Compound & Symmetry & System & Theory & Remark & Result \\
\hline
H6 Li1 Mn1 Rb1 Tl1 & P3m1, no. 156 & - & r2SCAN+SOC & - & maximum local spin moment 2.108 μ_B; largest absolute orbital contribution to an atom's magnetic moment 0.018 μ_B \\
Mo4 S4 Se6 W1 & Cm, no. 8 & 2D sheet, 1-layer slab & r2SCAN & - & orientationally averaged effective hole mass (harmonic average) 0.557 m_0 \\
TaTiNbW4Cr & Cm & - & HSE06 & - & calculated energy band gap 0.0 eV \\
K2 S4 Sb1 Y1 & P2/m, no. 10 & neutral yttrium on the potassium site (site 1 of 2), supercell size: 32 atoms, reference: pure elements & WC & doubtful: it includes the strain energy of another functional's geometry & ΔE$_{f}$ 0.3 eV \\
SiS2 & P21/c & Cd substituting for Si, 1 in 12 & LDA & - & calculated widest DOS gap near the Fermi level E$_{F}$ 1.816 eV; calculated gap between the highest occupied and lowest unoccupied levels 1.816 eV \\
K1 Pt1 Rb1 Te2 & Imm2, no. 44 & cesium substitutional on rubidium, 1/8 substitution & PBEsol & - & energy of substitution 0.0 eV \\
Ag3 Ga3 Mg1 & - & (10-11)-oriented film, ca. 13 Å thick, in the ordered crystal's own setting & r2SCAN & - & workfunction 4.4 eV \\
N1 Sc2 (11-20) surface & P6$_{3}$mc, no. 186 & slab thickness = 9.6 Å & HISS & - & electronic density of states near the Fermi level (within about 0.2 eV) 0.631 states/eV per atom \\
Bi4 Hf1 Zr3 & Pmmn, no. 59 & neutral zirconium on the hafnium site, 32-atom simulation cell & PBEsol & - & electronic density of states near the Fermi level (within about 0.4 eV) 0.602 states/eV per atom \\
Hf1 N8 Zr7 & P-6m2, no. 187 & sulfur substitutional on nitrogen (site 1 of 4), 3.12% S doping & HSE06 & - & electronic density of states near the Fermi level (within about 0.4 eV) 0.215 states/eV per atom \\
Hf1 S3 Se1 Sn1 & P3m1, no. 156 & phosphorus substitutional on sulfur (site 4 of 6), 1/18 substitution & r2SCAN & - & net spin magnetization integrated over the cell 1 μ_B; maximum local spin moment 0.454 μ_B \\
RhSi3As2 & P1 & Ni substituting for Rh (site 1 of 2), 1 in 6 & PET-OMat-S (machine-learned potential) & - & energy of substitution 1.1 eV \\
ilmenite nickel titanium trioxide & R-3, no. 148 & lutetium substitutional on titanium, 1/8 substitution & r2SCAN & not the ground state & lattice constant a 5.069 Å; c lattice constant 13.67 Å; doped-site bond distance d$_{avg}$, averaged over the 6 nearest neighbours 2.187 Å; relative change in volume per atom 1.374 % \\
V4Pt5Au & P4/mmm & - & r2SCAN+SOC & - & electronic density of states near the Fermi level (within about 0.2 eV) 0.646 states/eV per atom \\
B1 C3 K2 N3 & Fdd2, no. 43 & phosphorus substitutional on nitrogen (5-fold site), 1/12 substitution & PBEsol & - & energy of substitution 2.1 eV \\
Cu2 Sr2 Zn1 (100) surface & Immm, no. 71 & slab thickness = 6.3 Å & r2SCAN+SOC & - & electronic density of states near the Fermi level (within about 0.2 eV) 0.635 states/eV per atom \\